DFT results

At the DFT (PBEsol) level, CsPF4 [C2, monoclinic] (remark: doubtful) shows a hole effective mass (harmonic mean over directions) of 5.264 m₀. According to DFT (PBEsol), Ba2Sr2SnS5 [P1] (P1 order with 50% unlike pairs) has a formation energy of -1.81 eV atom⁻¹.